Computed values

When an ordered monolayer of the sulfonic acid C6H6O3S (R-SO3H → RSO3* + H*, R = phenyl, H* on a surface anion) on pristine (010) surface of β-Ga2O3 (1.46 molecules per square nanometre, with 1 in the computational cell) is calculated with r²SCAN+rVV10 on rev-vdW-DF2 geometries (remark: this kind of calculation missed its lab check; such changes were mostly too negative), the ΔΦ (vacuum level shift, no band bending) is -0.74 eV.

When the reaction Ir(acac)(CO)* → Ir(CO)* + acac* on Ir(100) (acac: acetylacetonate) is calculated with rev-vdW-DF2 (remark: this method missed its lab check; the saddle is mainly another motion than the bond's breaking), the activation energy from the adsorbed reactant is 0.69 eV.